Calculated properties

Task: estimate the detailed balance with unit sticking on rev-vdW-DF2 result for adsorbed CH₂CNH on Co/Si-terminated CoSi₂(110) (remark: this method missed its lab check on binding energies).
Answer: log10(kd/s⁻¹) for desorption at 200 °C -6.3, log10(kd/s⁻¹) for desorption at 300 °C -2.0 and log10(kd/s⁻¹) for desorption at 400 °C 1.0

Task: estimate the detailed balance with unit sticking on r2SCAN+rVV10//rev-vdW-DF2 result for Rh(1,1,1,5,5,5-hexafluoro-2,4-pentanedionate)(CO)₂ on Rh(100) (hfac: hexafluoroacetylacetonate) (remark: the same calculation in rev-vdW-DF2 missed its lab check on binding energies).
Answer: log10(kd/s⁻¹) for desorption at 200 °C -36.0, log10(kd/s⁻¹) for desorption at 300 °C -26.3 and log10(kd/s⁻¹) for desorption at 400 °C -19.5